First-principles data

We ran RPBE on D022 Al₃Hf (I4/mmm, #139) (Strukturbericht D0_22) (remark: not checked against measurements) and found that its resistivity–mean free path product for transport along a, constant-λ approximation is 15.1 ×10⁻¹⁶ Ω m², its ρ₀λ product along c (constant mean free path approximation) is 16.4 ×10⁻¹⁶ Ω m² and its direction-averaged ρ₀λ product (constant mean free path approximation) is 15.5 ×10⁻¹⁶ Ω m². When Zr5SiSb3 (P63/mcm) (r2SCAN structure) is calculated with r2SCAN + spin-orbit coupling, the resistivity–mean free path product for transport along a, constant-λ approximation is 37.4 ×10⁻¹⁶ Ω m², the ρ₀λ product along c (constant mean free path approximation) is 21.0 ×10⁻¹⁶ Ω m² and the resistivity times electron mean free path (same λ for all states, from the directional mean of the conductivity) is 29.7 ×10⁻¹⁶ Ω m². When 1T-CoTe₂ (r²SCAN geometry) is calculated with GGA-PBEsol (remark: without dispersion, so weakly bound layers or chains may lie too far apart), the resistivity–mean free path product for transport along a, constant-λ approximation is 12.4 ×10⁻¹⁶ Ω m², the ρ₀λ product along c (constant mean free path approximation) is 30.8 ×10⁻¹⁶ Ω m² and the resistivity times electron mean free path (same λ for all states, from the directional mean of the conductivity) is 15.5 ×10⁻¹⁶ Ω m². We ran LAK on LaPt2B (P6222) (r2SCAN structure) and found that its resistivity–mean free path product for transport along a, constant-λ approximation is 35.3 ×10⁻¹⁶ Ω m², its ρ₀λ product along c (constant mean free path approximation) is 22.3 ×10⁻¹⁶ Ω m² and its resistivity times electron mean free path (same λ for all states, from the directional mean of the conductivity) is 29.6 ×10⁻¹⁶ Ω m². We ran r2SCAN + spin-orbit coupling on ZrCuSi₂ (P4/nmm, #129) (r²SCAN geometry) and found that its resistivity–mean free path product for transport along a, constant-λ approximation is 13.3 ×10⁻¹⁶ Ω m², its ρ₀λ product along c (constant mean free path approximation) is 22.7 ×10⁻¹⁶ Ω m² and its resistivity times electron mean free path (same λ for all states, from the directional mean of the conductivity) is 15.5 ×10⁻¹⁶ Ω m². We ran r2SCAN + spin-orbit coupling on Ni5Sb2 (C2/m) (r2SCAN structure, axes b < c < a) and found that its resistivity times electron mean free path (same λ for all states, from the directional mean of the conductivity) is 10.3 ×10⁻¹⁶ Ω m². When ThCr2Si2-type SrRh₂As₂ (r²SCAN geometry) is calculated with HSE, the resistivity–mean free path product for transport along a, constant-λ approximation is 17.7 ×10⁻¹⁶ Ω m², the ρ₀λ product along c (constant mean free path approximation) is 14.9 ×10⁻¹⁶ Ω m² and the resistivity times electron mean free path (same λ for all states, from the directional mean of the conductivity) is 16.7 ×10⁻¹⁶ Ω m². When HfPtGa (P-62c) (r2SCAN structure) is calculated with HSE, the resistivity–mean free path product for transport along a, constant-λ approximation is 88.7 ×10⁻¹⁶ Ω m², the ρ₀λ product along c (constant mean free path approximation) is 23.9 ×10⁻¹⁶ Ω m² and the resistivity times electron mean free path (same λ for all states, from the directional mean of the conductivity) is 46.6 ×10⁻¹⁶ Ω m². We ran HSE on Ti₂Cd (I4/mmm, #139) (r²SCAN geometry) and found that its resistivity–mean free path product for transport along a, constant-λ approximation is 19.2 ×10⁻¹⁶ Ω m², its ρ₀λ product along c (constant mean free path approximation) is 36.5 ×10⁻¹⁶ Ω m² and its resistivity times electron mean free path (same λ for all states, from the directional mean of the conductivity) is 22.8 ×10⁻¹⁶ Ω m². When MgRuSn₄ (I4/mcm, #140) (r²SCAN geometry) is calculated with GGA-PBEsol, the resistivity–mean free path product for transport along a, constant-λ approximation is 66.8 ×10⁻¹⁶ Ω m², the ρ₀λ product along c (constant mean free path approximation) is 23.3 ×10⁻¹⁶ Ω m² and the resistivity times electron mean free path (same λ for all states, from the directional mean of the conductivity) is 41.2 ×10⁻¹⁶ Ω m². We ran LAK on CrB-type YGe (r2SCAN-optimized geometry with lattice parameters c < a < b) and found that its resistivity–mean free path product for transport along a, constant-λ approximation is 70.6 ×10⁻¹⁶ Ω m², its ρλ along the b axis at constant λ is 34.1 ×10⁻¹⁶ Ω m², its ρ₀λ product along c (constant mean free path approximation) is 8.36 ×10⁻¹⁶ Ω m² and its resistivity times electron mean free path (same λ for all states, from the directional mean of the conductivity) is 18.4 ×10⁻¹⁶ Ω m². When PdSn₃ (Cmce, #64) (relaxed using the r2SCAN functional, b the shortest axis and a the longest) is calculated with HSE, the resistivity–mean free path product for transport along a, constant-λ approximation is 17.5 ×10⁻¹⁶ Ω m², the ρλ along the b axis at constant λ is 17.9 ×10⁻¹⁶ Ω m², the ρ₀λ product along c (constant mean free path approximation) is 20.4 ×10⁻¹⁶ Ω m² and the resistivity times electron mean free path (same λ for all states, from the directional mean of the conductivity) is 18.5 ×10⁻¹⁶ Ω m². When L12 YPt3 (Pm-3m) (r2SCAN structure) is calculated with GGA-PBEsol, the ρλ at constant λ is 10.6 ×10⁻¹⁶ Ω m². We ran HSE on CaAuSn (Imm2, #44) (r²SCAN geometry, a < b < c setting) and found that its resistivity–mean free path product for transport along a, constant-λ approximation is 34.4 ×10⁻¹⁶ Ω m², its ρλ along the b axis at constant λ is 19.0 ×10⁻¹⁶ Ω m², its ρ₀λ product along c (constant mean free path approximation) is 39.2 ×10⁻¹⁶ Ω m² and its resistivity times electron mean free path (same λ for all states, from the directional mean of the conductivity) is 28.0 ×10⁻¹⁶ Ω m². When CaC2-type LaC₂ (r²SCAN geometry) is calculated with GGA-PBEsol, the resistivity–mean free path product for transport along a, constant-λ approximation is 14.4 ×10⁻¹⁶ Ω m², the ρ₀λ product along c (constant mean free path approximation) is 9.81 ×10⁻¹⁶ Ω m² and the resistivity times electron mean free path (same λ for all states, from the directional mean of the conductivity) is 12.5 ×10⁻¹⁶ Ω m². We ran GGA-PBEsol on Y₂Zn₁₇ (R-3m, #166) (r²SCAN geometry) and found that its resistivity–mean free path product for transport along a, constant-λ approximation is 19.8 ×10⁻¹⁶ Ω m², its ρ₀λ product along c (constant mean free path approximation) is 18.8 ×10⁻¹⁶ Ω m² and its resistivity times electron mean free path (same λ for all states, from the directional mean of the conductivity) is 19.5 ×10⁻¹⁶ Ω m². When CoSn-type NiIn (r²SCAN geometry) is calculated with LAK, the resistivity–mean free path product for transport along a, constant-λ approximation is 36.5 ×10⁻¹⁶ Ω m², the ρ₀λ product along c (constant mean free path approximation) is 6.09 ×10⁻¹⁶ Ω m² and the resistivity times electron mean free path (same λ for all states, from the directional mean of the conductivity) is 13.7 ×10⁻¹⁶ Ω m². When Sr3In11 (Immm) (r2SCAN structure, axes a < b < c) is calculated with HSE, the resistivity–mean free path product for transport along a, constant-λ approximation is 18.7 ×10⁻¹⁶ Ω m², the ρλ along the b axis at constant λ is 24.8 ×10⁻¹⁶ Ω m², the ρ₀λ product along c (constant mean free path approximation) is 20.4 ×10⁻¹⁶ Ω m² and the resistivity times electron mean free path (same λ for all states, from the directional mean of the conductivity) is 21.0 ×10⁻¹⁶ Ω m². When YPtIn (P-62m, #189) (r²SCAN geometry) is calculated with HSE, the resistivity–mean free path product for transport along a, constant-λ approximation is 21.1 ×10⁻¹⁶ Ω m², the ρ₀λ product along c (constant mean free path approximation) is 9.44 ×10⁻¹⁶ Ω m² and the resistivity times electron mean free path (same λ for all states, from the directional mean of the conductivity) is 15.0 ×10⁻¹⁶ Ω m². We ran r2SCAN + spin-orbit coupling on Li₂MgIn (Fm-3m, #225) (remark: not checked against measurements) and found that its ρλ at constant λ is 11.8 ×10⁻¹⁶ Ω m². When Heusler Pd₂HfAl (Fm-3m, #225) is calculated with TASK (remark: not checked against measurements; the lattice has imaginary phonons at 295 K in one or more functionals), the ρλ at constant λ is 10.9 ×10⁻¹⁶ Ω m². We ran r²SCAN on C15 NaPt2 (Fd-3m) (r2SCAN structure) and found that its ρλ at constant λ is 13.1 ×10⁻¹⁶ Ω m². We ran r²SCAN on La₄C₂Cl₅ (Immm, #71) (r²SCAN geometry, a < b < c setting) (remark: without dispersion, so weakly bound layers or chains may lie too far apart) and found that its resistivity–mean free path product for transport along a, constant-λ approximation is 24.7 ×10⁻¹⁶ Ω m², its ρλ along the b axis at constant λ is 221 ×10⁻¹⁶ Ω m², its ρ₀λ product along c (constant mean free path approximation) is 3470 ×10⁻¹⁶ Ω m² and its resistivity times electron mean free path (same λ for all states, from the directional mean of the conductivity) is 66.3 ×10⁻¹⁶ Ω m². When YMgTl (P-62m, #189) (r²SCAN geometry) is calculated with r²SCAN, the resistivity–mean free path product for transport along a, constant-λ approximation is 191 ×10⁻¹⁶ Ω m², the ρ₀λ product along c (constant mean free path approximation) is 67.3 ×10⁻¹⁶ Ω m² and the resistivity times electron mean free path (same λ for all states, from the directional mean of the conductivity) is 118 ×10⁻¹⁶ Ω m². We ran GGA-PBEsol on Ti₂CdC MAX phase (r²SCAN geometry) and found that its resistivity–mean free path product for transport along a, constant-λ approximation is 10.4 ×10⁻¹⁶ Ω m², its ρ₀λ product along c (constant mean free path approximation) is 42.8 ×10⁻¹⁶ Ω m² and its resistivity times electron mean free path (same λ for all states, from the directional mean of the conductivity) is 13.9 ×10⁻¹⁶ Ω m². When La5B2N6 (C2/m) (r2SCAN structure, axes b < c < a) is calculated with LAK, the resistivity times electron mean free path (same λ for all states, from the directional mean of the conductivity) is 69.1 ×10⁻¹⁶ Ω m². When NbO (Pm-3m) (r2SCAN structure) is calculated with LAK, the ρλ at constant λ is 11.7 ×10⁻¹⁶ Ω m². When klockmannite CuSe (P63/mmc) (r2SCAN structure) is calculated with GGA-PBEsol, the resistivity–mean free path product for transport along a, constant-λ approximation is 17.7 ×10⁻¹⁶ Ω m², the ρ₀λ product along c (constant mean free path approximation) is 105 ×10⁻¹⁶ Ω m² and the resistivity times electron mean free path (same λ for all states, from the directional mean of the conductivity) is 24.5 ×10⁻¹⁶ Ω m². We ran GGA-PBEsol on YCu₂Si₂ (I4/mmm, #139) (remark: not checked against measurements) and found that its resistivity–mean free path product for transport along a, constant-λ approximation is 16.6 ×10⁻¹⁶ Ω m², its ρ₀λ product along c (constant mean free path approximation) is 13.5 ×10⁻¹⁶ Ω m² and its direction-averaged ρ₀λ product (constant mean free path approximation) is 15.4 ×10⁻¹⁶ Ω m². We ran HSE on Ni₅Ga₃ (Cmmm, #65) (r2SCAN-optimized geometry with lattice parameters c < a < b) and found that its resistivity–mean free path product for transport along a, constant-λ approximation is 10.5 ×10⁻¹⁶ Ω m², its ρλ along the b axis at constant λ is 16.2 ×10⁻¹⁶ Ω m², its ρ₀λ product along c (constant mean free path approximation) is 13.6 ×10⁻¹⁶ Ω m² and its resistivity times electron mean free path (same λ for all states, from the directional mean of the conductivity) is 13.0 ×10⁻¹⁶ Ω m². We ran LAK on Sc₃GaC (Pm-3m, #221) (r²SCAN geometry) (remark: its Fermi surface is small, so slight doping could change this greatly) and found that its ρλ at constant λ is 196 ×10⁻¹⁶ Ω m². When MoPt (Pmma) (r2SCAN structure, axes b < a < c) is calculated with GGA-PBEsol, the resistivity–mean free path product for transport along a, constant-λ approximation is 8.10 ×10⁻¹⁶ Ω m², the ρλ along the b axis at constant λ is 7.36 ×10⁻¹⁶ Ω m², the ρ₀λ product along c (constant mean free path approximation) is 16.4 ×10⁻¹⁶ Ω m² and the resistivity times electron mean free path (same λ for all states, from the directional mean of the conductivity) is 9.36 ×10⁻¹⁶ Ω m².